Calculated properties

Within GGA-PBE, a neutral vacant C site (Va_C) in Hf3CN2 (No. 164) (24-atom supercell) is found to have a mean outward shift of the defect site's first shell of neighbours of 0.055 Å and a largest shift of a host atom of 0.056 Å.